When MnP-type iron monosulfide (Pnma) is calculated with r²SCAN+rVV10, the bulk modulus is 90 GPa. In the lab, it shows a bulk modulus of 35 GPa (MnP type, single crystal, 298 K, high-pressure phase, fitted to 3.6-6.4 GPa data, DAC XRD compression).